Computed values

Task: estimate the GGA-PBEsol result for cubic Ti4C3N in Pm-3m (+1.6% biaxial strain in the (001) plane, other dimensions held).
Answer: N(E) within ~0.2 eV of EF 0.230 states/eV per atom, elastic strain energy 10.14 meV per atom and mean in-plane normal stress in the tension-positive convention 10.17 GPa